BEEF-vdW gives n-decane (C10H22) (pressurized to 2 GPa) a me* of 0.84 m_e. DFT-r2SCAN predicts that Fe4CoIn2 (R-3m) (uniaxially strained by -0.75% along [0001]) has a total magnetic moment per atom of 1.63 μ_B/atom.